First-principles data

We ran HSE06 on the Vac_Hf× defect (next to 3 Se and 3 Te) in a sheet of HfSeTe (27-atom simulation cell) (remark: doubtful) and found that its work function Φ is 5.57 eV.
When the (010) facet of GaIn₄As₄Sb (Cm) (d_slab = 8.6 Å) is calculated with MACE-MPA-0+D3(BJ) (machine-learned potential), the surface energy is 0.62 J/m².
We ran LAK on the Bᵢ× defect in V₅B₂C (I4/mcm) (32-atom simulation cell) and found that its mean density of states in a window of roughly ±0.4 eV centred on EF is 0.347 states/eV per atom.
When the Bᵢ× defect in MoW₃N₄ (Pmn2₁) (32-atom supercell, referenced to the pure elements) is calculated with vdW-DF2 (remark: doubtful: it includes the strain energy of another functional's geometry), the defect formation enthalpy ΔHf is 3.97 eV.
We ran r²SCAN+SOC on Ta substituting for Zr (site 1 of 2) in Zr3Ir2NiZnAl2 (Cm) (1 in 9) (remark: doubtful: it includes the strain energy of another functional's geometry) and found that its substitution energy is 0.86 eV.
We ran HSE06 on the Cl_S defect (site 1 of 2) in InPS₂Se₂ (P1) (1 out of 12) and found that its computed max. energy gap near EF is 1.397 eV, its computed HOMO-LUMO gap is 1.397 eV, its total spin moment ms of the cell is 1 Bohr magnetons and its maximum local spin moment is 0.245 Bohr magnetons.
When Ta substituting for Fe in FeGa3 (P42/mnm) (1 in 8) is calculated with PBEsol (remark: doubtful: the moment doesn't fit the electron count, so bands are partly filled on this k-mesh), the computed HOMO-LUMO gap is 0.000 eV.
We ran r2SCAN on the Cr_Ti defect in AlB2-type TiB₂ (25% Cr substitution) and found that its mean density of states in a window of roughly ±0.4 eV centred on EF is 0.209 states/eV per atom, its spin polarization around the Fermi energy is 27.77 %, its total spin moment ms of the cell is 1.903 Bohr magnetons and its maximum local spin moment is 2.049 Bohr magnetons.